DFT results

An O atom (bonded to 2 Ga and 1 Zn; 2.94 Å from the defect) at interstitial H (charge -1; as H on metal; nearest metals Ga at 1.7 Å, Zn at 1.7 Å, Zn at 3.4 Å, In at 3.6 Å and Zn at 3.6 Å) in amorphous InGaZnO4 of low density (4.75 g/cm³) was studied in r2SCAN (remark: such values missed their lab check; a learned potential made the glass; usually not the lowest form at this charge; the sign means little, as η is near 1), where its electric quadrupole coupling constant C_Q of the O-17 nucleus equals -4.46 MHz and its quadrupolar asymmetry parameter η_Q equals 1.